Calculated properties

- MnRh2TeO8 (P2/m, no. 10): GGA-PBEsol (remark: doubtful) ΔHf -1.15 eV atom⁻¹
- VWB2 (Amm2): PET-OMat-S (machine-learned potential) ΔHf -0.65 eV atom⁻¹
- Au2SnSb (P-6m2, no. 187): PET-OMat-S (machine-learned potential) ΔHf -0.13 eV atom⁻¹
- W2Co2Ni3 (Cmmm, no. 65): r²SCAN ΔHf 0.13 eV atom⁻¹
- CaZn2O3 (P3m1, no. 156): r²SCAN ΔHf -2.02 eV atom⁻¹
- Zr4Ti4ZnAg3 (I4mm, no. 107): GGA-PBEsol ΔHf -0.08 eV atom⁻¹
- TlCuO (P21/m): GGA-PBEsol ΔHf -0.42 eV atom⁻¹
- ordered Ba0.5Sr0.5PdRh2In4 (P2/m, no. 10): GGA-PBEsol ΔHf -0.43 eV atom⁻¹